Calculations on valence-band holes in monoclinic AgF5Se (Cc) with r2SCAN + spin-orbit coupling (remark: The holes are so heavy that they may hop rather than move in bands, which the calculation assumes) yield a thermoelectric power at 600 K and a carrier density of 1e+18 cm⁻³ of 827 μV/K, a thermoelectric power at 600 K and a carrier density of 1e+19 cm⁻³ of 628 μV/K, a thermoelectric power at 600 K and a carrier density of 1e+20 cm⁻³ of 430 μV/K and a thermoelectric power at 600 K and a carrier density of 1e+21 cm⁻³ of 228 μV/K. Calculations on electron carriers in trigonal Al2Ga3La3O14Sn (P321) with r2SCAN + spin-orbit coupling yield a thermoelectric power at 600 K and a carrier density of 1e+18 cm⁻³ of -485 μV/K, a thermoelectric power at 600 K and a carrier density of 1e+19 cm⁻³ of -290 μV/K and a thermoelectric power at 600 K and a carrier density of 1e+20 cm⁻³ of -118 μV/K. With HSE06 + spin-orbit coupling, we obtain for holes in BaCa2As2 (P-3m1) a thermoelectric power at 600 K and a carrier density of 1e+18 cm⁻³ of 732 μV/K, a thermoelectric power at 600 K and a carrier density of 1e+19 cm⁻³ of 535 μV/K, a thermoelectric power at 600 K and a carrier density of 1e+20 cm⁻³ of 343 μV/K and a thermoelectric power at 600 K and a carrier density of 1e+21 cm⁻³ of 179 μV/K. With HSE06 + spin-orbit coupling, we obtain for electron carriers in monoclinic Li2Se4SnZn (Pc) a thermoelectric power at 600 K and a carrier density of 1e+18 cm⁻³ of -492 μV/K, a thermoelectric power at 600 K and a carrier density of 1e+19 cm⁻³ of -304 μV/K, a thermoelectric power at 600 K and a carrier density of 1e+20 cm⁻³ of -175 μV/K and a thermoelectric power at 600 K and a carrier density of 1e+21 cm⁻³ of -88 μV/K. With r2SCAN + spin-orbit coupling, we obtain for valence-band holes in monoclinic O2ScTeY (P21/m) a thermoelectric power at 600 K and a carrier density of 1e+18 cm⁻³ of 598 μV/K, a thermoelectric power at 600 K and a carrier density of 1e+19 cm⁻³ of 401 μV/K, a thermoelectric power at 600 K and a carrier density of 1e+20 cm⁻³ of 211 μV/K and a thermoelectric power at 600 K and a carrier density of 1e+21 cm⁻³ of 53 μV/K. Calculations on electrons in TmPO4 (I41/amd) with r2SCAN + spin-orbit coupling yield a thermoelectric power at 600 K and a carrier density of 1e+18 cm⁻³ of -729 μV/K, a thermoelectric power at 600 K and a carrier density of 1e+19 cm⁻³ of -532 μV/K, a thermoelectric power at 600 K and a carrier density of 1e+20 cm⁻³ of -339 μV/K and a thermoelectric power at 600 K and a carrier density of 1e+21 cm⁻³ of -167 μV/K. With r2SCAN + spin-orbit coupling, we obtain for electron carriers in half-Heusler PdSbY (F-43m) (remark: The undoped crystal's own electrons and holes change the coefficient by 10 μV/K or more up to 10¹⁸ per cm³ at 300 K, up to 10²⁰ at 600 K and up to 10²⁰ at 900 K, and the second set's often at heavier doping and lower temperature too. Those values, of which some even have their sign reversed, hang on the gap, and on giving electrons and holes the same relaxation time. HSE06 gives these bands a gap of 0.34 eV) a thermoelectric power at 600 K and a carrier density of 1e+18 cm⁻³ of 28 μV/K, a thermoelectric power at 600 K and a carrier density of 1e+19 cm⁻³ of -113 μV/K, a thermoelectric power at 600 K and a carrier density of 1e+20 cm⁻³ of -264 μV/K and a thermoelectric power at 600 K and a carrier density of 1e+21 cm⁻³ of -99 μV/K. Calculations on holes in Y2Mo3O12 (Pba2) with HSE06 (remark: The holes are so heavy that they may hop rather than move in bands, which the calculation assumes) yield a thermoelectric power at 600 K and a carrier density of 1e+18 cm⁻³ of 863 μV/K, a thermoelectric power at 600 K and a carrier density of 1e+19 cm⁻³ of 665 μV/K, a thermoelectric power at 600 K and a carrier density of 1e+20 cm⁻³ of 466 μV/K and a thermoelectric power at 600 K and a carrier density of 1e+21 cm⁻³ of 267 μV/K. Calculations on electron carriers in orthorhombic AgInSeTe (I212121) with HSE06 + spin-orbit coupling yield a thermoelectric power at 600 K and a carrier density of 1e+18 cm⁻³ of -285 μV/K and a thermoelectric power at 600 K and a carrier density of 1e+19 cm⁻³ of -121 μV/K. Calculations on holes in SrZn(OH)4·H2O (P-1) with HSE06 + spin-orbit coupling (remark: The holes are so heavy that they may hop rather than move in bands, which the calculation assumes) yield a thermoelectric power at 600 K and a carrier density of 1e+18 cm⁻³ of 823 μV/K, a thermoelectric power at 600 K and a carrier density of 1e+19 cm⁻³ of 625 μV/K, a thermoelectric power at 600 K and a carrier density of 1e+20 cm⁻³ of 427 μV/K and a thermoelectric power at 600 K and a carrier density of 1e+21 cm⁻³ of 229 μV/K. Calculations on electron carriers in tetragonal BLiO4Si (I-4) with HSE06 + spin-orbit coupling yield a thermoelectric power at 600 K and a carrier density of 1e+18 cm⁻³ of -511 μV/K, a thermoelectric power at 600 K and a carrier density of 1e+19 cm⁻³ of -315 μV/K and a thermoelectric power at 600 K and a carrier density of 1e+20 cm⁻³ of -137 μV/K. Calculations on holes in Mg5Se4S (Immm) with r2SCAN + spin-orbit coupling yield a thermoelectric power at 600 K and a carrier density of 1e+18 cm⁻³ of 618 μV/K, a thermoelectric power at 600 K and a carrier density of 1e+19 cm⁻³ of 420 μV/K, a thermoelectric power at 600 K and a carrier density of 1e+20 cm⁻³ of 230 μV/K and a thermoelectric power at 600 K and a carrier density of 1e+21 cm⁻³ of 101 μV/K. Calculations on valence-band holes in monoclinic rubidium bisulfide (P21/m) with HSE06 + spin-orbit coupling yield a thermoelectric power at 600 K and a carrier density of 1e+18 cm⁻³ of 711 μV/K, a thermoelectric power at 600 K and a carrier density of 1e+19 cm⁻³ of 513 μV/K, a thermoelectric power at 600 K and a carrier density of 1e+20 cm⁻³ of 321 μV/K and a thermoelectric power at 600 K and a carrier density of 1e+21 cm⁻³ of 155 μV/K. With r2SCAN + spin-orbit coupling, we obtain for valence-band holes in monoclinic iridium diphosphide (P21/c) (remark: The undoped crystal's own electrons and holes change the coefficient by 10 μV/K or more up to 10¹⁹ per cm³ at 900 K, and the second set's often at heavier doping and lower temperature too. Those values hang on the gap, and on giving electrons and holes the same relaxation time. r2SCAN usually makes a gap too narrow. HSE06 gives these bands a gap of 1.17 eV) a thermoelectric power at 600 K and a carrier density of 1e+18 cm⁻³ of 624 μV/K, a thermoelectric power at 600 K and a carrier density of 1e+19 cm⁻³ of 432 μV/K, a thermoelectric power at 600 K and a carrier density of 1e+20 cm⁻³ of 250 μV/K and a thermoelectric power at 600 K and a carrier density of 1e+21 cm⁻³ of 104 μV/K. With r2SCAN + spin-orbit coupling, we obtain for electron carriers in titanium(IV) oxide-II (Pbcn) a thermoelectric power at 600 K and a carrier density of 1e+18 cm⁻³ of -873 μV/K, a thermoelectric power at 600 K and a carrier density of 1e+19 cm⁻³ of -674 μV/K, a thermoelectric power at 600 K and a carrier density of 1e+20 cm⁻³ of -476 μV/K and a thermoelectric power at 600 K and a carrier density of 1e+21 cm⁻³ of -281 μV/K. With HSE06 + spin-orbit coupling, we obtain for electron carriers in trigonal Ag2S6Sc2Zr (P-31m) a thermoelectric power at 600 K and a carrier density of 1e+18 cm⁻³ of -655 μV/K, a thermoelectric power at 600 K and a carrier density of 1e+19 cm⁻³ of -457 μV/K, a thermoelectric power at 600 K and a carrier density of 1e+20 cm⁻³ of -264 μV/K and a thermoelectric power at 600 K and a carrier density of 1e+21 cm⁻³ of -100 μV/K.